Q: What does r2SCAN+rVV10 give for a free-standing (101) film of 8 cation layers cut from polar orthorhombic (Pca21) HfO2 (polar axis c, with 3 H2O taken up on each face per 36 Å² cell) (remark: not checked against measurements; includes the effect of the field from its faces' net charge; it may have no barrier to the lower form; only metastable)?
A: The surface excess energy per unit area relative to the parent crystal and gaseous H₂O at 0 K, averaged over both sides is 0.227 J/m2, the energy with respect to the bulk monoclinic (P21/c) phase and isolated H₂O at 0 K is 109.2 meV per cation and the excess energy over the most stable geometry identified for the same slab is 66 meV per cation.

Task: estimate the r2SCAN on r2SCAN+rVV10 geometries result for a freestanding (101)-oriented Hf₀.₅Zr₀.₅O₂ thin film 8 cation layers thick, cut from the ferroelectric orthorhombic Pca2_1 phase (polar axis c, Hf and Zr in alternate planes, with 3 H2O taken up on each face per 37 Å² cell) (remark: not checked against measurements; includes the effect of the field from its faces' net charge; it may have no barrier to the lower form; only metastable).
Answer: surface excess energy per unit area relative to the parent crystal and gaseous H₂O at 0 K, averaged over both sides 0.043 J/m2 and energy with respect to the bulk monoclinic (P21/c) phase and isolated H₂O at 0 K 67.0 meV per cation